Computed values

DFT (PBEsol) run on LaYNi4Ga2 (No. 187), neutral Ga self-interstitial, 32-site supercell finished: density of states within about 0.4 eV of the Fermi level = 0.665 states/eV per atom
MS-PBEl run on BaCo2Ga3 (No. 63), neutral Ga monovacancy (7-fold site), 24-site supercell finished: density of states within about 0.4 eV of the Fermi level = 0.595 states/eV per atom, spin polarisation near the Fermi level = -17.51 %, net spin moment of the cell = 7.606 μB, largest spin moment on one atom = 1.378 μB
r2SCAN+D3(BJ)-ATM run on Mg2AgInS4 (No. 8), neutral S monovacancy (next to 1 Ag, 2 In and 1 Mg), relative to the pure elements, supercell of 32 atoms (remark: doubtful: it includes the strain energy of another functional's geometry) finished: formation energy = 2.98 eV
PET-OMat-S (machine-learned potential) run on Sn3Ge5Si4 (No. 6) finished: formation energy = 0.09 eV/atom
r2SCAN+D3(BJ) run on Hf2PtS2Te2Se2 (No. 8) finished: density of states within about 0.4 eV of the Fermi level = 0.331 states/eV per atom, energy of mixing from Hf2PtS2Se4 and Hf2PtS2Te4 in the Cm structure = 45.08 meV/atom
r2SCAN+rVV10 run on Ba2ZnS3 (No. 62), neutral Ba monovacancy (10-fold site), relative to the pure elements, supercell of 48 atoms (remark: doubtful: it includes the strain energy of another functional's geometry) finished: formation energy = 8.00 eV
DFT (r2SCAN) run on (1 1 0)-oriented ordered TiGe0.5Si1.5 surface (No. 25), 9.0 Å slab finished: surface energy = 1.44 J/m2
MS-B86bl run on Hf2Ta3NbC6 (P-1), neutral Ta-on-Hf antisite, 24-atom cell, from the pure elements (remark: doubtful: it includes the strain energy of another functional's geometry) finished: formation energy = 1.03 eV
SevenNet-0 (machine-learned potential) run on Ag2In2GeO6 (No. 12) finished: bulk modulus = 88 GPa
DFT (r2SCAN) run on BaSc2S3 (P-3m1), In substituting for Sc, 1 in 8 finished: density of states within about 0.4 eV of the Fermi level = 0.428 states/eV per atom
DFT (r2SCAN) run on RuCu3Al6 (No. 156), Fe substitutional on Al (site 3 of 6), 1/24 substitution finished: lattice constant a = 4.123 Å, lattice constant c = 10.07 Å, mean distance from the doped site to its 11 nearest neighbours = 2.693 Å, change in volume per atom = -0.123 %
vdW-DF3-opt2 run on Sn5Ge8Si (No. 8), In substitutional on Sn (site 2 of 5), 1/15 substitution finished: substitution energy = 0.31 eV
DFT-LDA run on MgHfPtPd (F-43m), neutral Pt-on-Hf antisite, 32-atom cell finished: density of states within about 0.4 eV of the Fermi level = 0.525 states/eV per atom
PET-OMAD-S (machine-learned potential) run on MgZrAu6 (No. 12), neutral Au monovacancy (next to 8 Au, 2 Mg and 2 Zr), relative to the pure elements, supercell of 32 atoms finished: formation energy = 1.17 eV
DFT (r2SCAN) run on (0 1 0)-oriented BaCaSn surface (No. 62), 10.5 Å slab finished: electron affinity = 2.31 eV
DFT (PBEsol) run on K3Rb2AuO2Te (No. 115) finished: electron effective mass = 0.93 m_e